| crystal | case | functional | remark | result |
|---|---|---|---|---|
| acac(ads) + H2O(ads) → Hacac(ads) + OH(ads) on Mo(111) | Hacac: acetylacetone (enol), acac: acetylacetonate | optB88-vdW//rev-vdW-DF2 | the same calculation in rev-vdW-DF2 missed its lab check | Ea relative to separately adsorbed reactants 0.10 eV |
| C6H6(ads) on TiSi2(021) (C49 structure, Si termination, a < c < b) | - | detailed balance with unit sticking on rev-vdW-DF2 | this method missed its lab check on binding energies | log10 k_des (s⁻¹) at 200 °C 10.6; log10 k_des (s⁻¹) at 300 °C 11.3; log10 k_des (s⁻¹) at 400 °C 11.8 |